{"compound": "monoclinic Ge3Si2C", "space_group": "#8", "method": "GFN1-xTB (tight binding)", "lowest optical phonon frequency at Γ (imaginary shown as negative) [cm-1]": -39.87}